Simulation summary

| Compound | Space group | Case | Functional | Remark | Result |
|---|---|---|---|---|---|
| rhombohedral germanium monotelluride | No. 160 | polar rhombohedral structure, shear on the (11-20) plane along [-1101], other stress components relaxed | RPBE | the structure may change to another form before the highest stress | true shear stress at a shear strain of 6.6% 1.28 GPa; true shear stress at a shear strain of 7% 1.33 GPa; true shear stress at a shear strain of 8.8% 1.47 GPa; true shear stress at a shear strain of 10.5% 1.51 GPa; true shear stress at a shear strain of 12.2% 1.45 GPa; true shear stress at a shear strain of 14% 1.13 GPa |
| cubic ruthenium metal | No. 225 | shear plane (110), shear direction [1-10], remaining stresses zero | RPBE | - | true shear stress at a shear strain of 1.4% 1.62 GPa; true shear stress at a shear strain of 3.5% 4.05 GPa; true shear stress at a shear strain of 7% 8.46 GPa; true shear stress at a shear strain of 10.5% 13.2 GPa |